At the DFT-r2SCAN level, Sr2Ir5Zn12 (space group R-3m) shows a states at the Fermi level of 0.56 per eV per atom.

At the r²SCAN+rVV10 level, Ni3PtTe8 (space group C2/m) shows a states at the Fermi level of 0.52 per eV per atom.